Calculations on Mo((CH₃)₃CN)2(N(CH₃)₂)2* → Mo((CH₃)₃CN)2(N(CH₃)₂)* + N(CH₃)₂* on Mo(321) at an O precoverage of 7.8 nm⁻² (periodic surface cell of 1.67 square nanometres) with harmonic transition-state theory on optB88-vdW//rev-vdW-DF2 (remark: the same calculation in rev-vdW-DF2 missed its lab check on clean surfaces' barriers; the layer rearranges into a higher form than its reference, and a lower one may exist; it may split as it lands; may be too fast, as any rise to the separated fragments isn't counted) yield a log10 of the forward rate constant in s⁻¹ (200 °C) of 6.9, a log10 of the forward rate constant in s⁻¹ (300 °C) of 8.0 and a log10 of the forward rate constant in s⁻¹ (400 °C) of 8.8.